DFT results

| compound | symmetry | case | theory | result |
|---|---|---|---|---|
| WB₂S₄ | R3m, no. 160 | temperature: 300 | r²SCAN+rVV10 | mean lattice thermal conductivity with one isotope of each element at 300 K by the Boltzmann equation in r2SCAN 158.31 W/(m K); share of the heat-carrying phonons' scattering that is by four-phonon collisions at 300 K by the Boltzmann equation in r2SCAN 4.0 %; free path beyond which half of the heat is carried at 300 K by the Boltzmann equation in r2SCAN 304.5 nm |
| SiNOF₅ | P1, no. 1 | - | r²SCAN+rVV10 | formation energy -2.35 eV/atom |
| CuAuAl₂Te₄ (copper gold aluminum telluride) | I-42m, no. 121 | temperature: 300 | r2SCAN meta-GGA | lattice thermal conductivity along c at 300 K by the Boltzmann equation in r2SCAN 0.79 W/(m K) |
| Ga4SbSi3P3N12 | P-43n | - | r2SCAN meta-GGA | bulk modulus 176 GPa |
| Ti₃Mn₄Ge₅O₂₀ | P-1, no. 2 | - | r²SCAN+U | lowest optical vibration at Γ 102 cm⁻¹ |
| ZrRuTe | F-43m | - | r2SCAN meta-GGA | calculated band gap 1.39 eV |
| intermetallic Ba₁₂Rh₅Ag | C2/m, no. 12 | - | r²SCAN+rVV10 | net magnetic moment 0.00 μB/atom |
| GaO (gallium oxide) | P4₂/m, no. 84 | temperature: 300 | Boltzmann equation in PET-MAD, on a structure that the potential relaxed and DFT didn't | mean lattice thermal conductivity at 300 K by the Boltzmann equation in a learned potential 20.99 W/(m K); lattice thermal conductivity in its best direction at 300 K by the Boltzmann equation in a learned potential 36.98 W/(m K); lattice thermal conductivity in its worst direction at 300 K by the Boltzmann equation in a learned potential 13.00 W/(m K); ratio of the best direction's lattice thermal conductivity to the worst's at 300 K by the Boltzmann equation in a learned potential 2.84; mean lattice thermal conductivity with one isotope of each element at 300 K by the Boltzmann equation in a learned potential 21.41 W/(m K); mean width of the phonons, as a share of their frequency, at 300 K by the Boltzmann equation in a learned potential 0.74 % |
| intermetallic FeCo₃Ni₄ | P4/mmm, no. 123 | - | r2SCAN meta-GGA | shear modulus 89 GPa; Young's modulus 235 GPa |
| W₇N (tungsten nitride) | I4/m, no. 87 | (103)-oriented surface | r2SCAN meta-GGA | work function 4.19 eV |
| Pb2TeI2 | R-3m | - | HSE06 with spin-orbit coupling where it matters, over all directions | mean electron effective mass 0.20 m_e |
| (13-3)-oriented CuSi₂P₃ surface | Cc, no. 9 | - | r2SCAN meta-GGA | surface energy 0.97 J/m2 |
| Mn₂HfO₆ (manganese hafnium oxide) | P-31m, no. 162 | - | r²SCAN+U | largest atomic moment 2.57 μB; magnetisation 0.00 T; lead of parallel spins over the best other order -2 meV per magnetic atom |
| HfPo2Te3 | Cmcm | - | vdW-DF3-opt2 | volume 34.6 Å³/atom |
| Ag₃Au₃Sn₁₀P₁₂ (silver gold tin phosphide) | R3m, no. 160 | - | r²SCAN+rVV10 | net magnetic moment 0.00 μB/atom |
| BONH₂ | P2₁/c, no. 14 | - | r2SCAN meta-GGA | formation energy -1.22 eV/atom |